First-principles data

formula & symmetry & case & experimental value & functional & remark & result \\
\hline
ordered MoS$_{1.5}$Te$_{0.5}$ & P-6m2 & ordering with P3m1 symmetry, 15% of pairs unlike & - & PBE+D3(BJ) & - & configurational energy relative to the ordered P3m1 structure containing 20% unlike pairs 7.030 meV/atom \\
LiCdH$_{2}$ & P4/mmm & - & - & LAK & - & volume 13.0 Å³/atom \\
CdS & P63mc & on the lattice of CdSe & - & WC & - & minimum optical phonon frequency ω$_{min}$ at the Γ point (imaginary modes negative) 52.00 1/cm \\
Cd2SeTe & R3m & - & - & r²SCAN+rVV10 & - & volume 31.4 Å³/atom \\
YGe2SbTe5 & P3m1 & +2.4% uniaxial strain along [0001] & - & DFT-LDA & - & E$_{strain}$ 2.893 meV/atom; uniaxial stress (+ tensile, − compressive) 1.413 GPa \\
Ta2WNbP4 & P3m1 & - & - & SevenNet-l3i5 (machine-learned potential) & - & heat of formation -0.90 eV/atom \\
ordered Hf$_{0.5}$Ti$_{0.5}$Si & P2$_{1}$/m & ε_[100] = -1.6%, uniaxial & - & DFT (PBE) & - & near-Fermi-level density of states (DOS, window half-width ≈ 0.2 eV) 0.274 states/eV per atom; E$_{strain}$ 3.617 meV/atom; uniaxial stress (+ tensile, − compressive) -4.467 GPa \\
Sr$_{2}$Co$_{5}$Cd$_{5}$ & P-6m2 & lattice fixed to that of Sr$_{2}$Pt$_{5}$Cd$_{5}$ & - & DFT (PBE) & - & average nearest-neighbor distance 2.667 Å; average Co-site bond length (first coordination sphere) 2.726 Å \\
ordered Mg$_{0.5}$Zn$_{0.5}$O & P4/mmm & - & - & DFT (PBE) & doubtful: it includes the strain energy of another functional's geometry & ΔE relative to the R-3m configuration -7.224 meV/atom \\
Ti$_{3}$Ta$_{3}$Al$_{2}$C$_{4}$ & P-3m1 & biaxial ε$_{∥}$ = -1.2%, (0001) plane & - & MACE-MPA-0 (machine-learned potential) & - & volume 12.7 Å³/atom \\
CsCl-type MgRh & - & - & - & DFT (PBE) & - & C44 73.87 GPa \\
WS2 & P63/mmc & +1% uniaxial strain along [11-20] & unstrained WS2 (P63/mmc): band gap = 1.32 eV (indirect, bulk) & GW (G₀W₀@PBE) & - & calculated electronic band gap 1.36 eV \\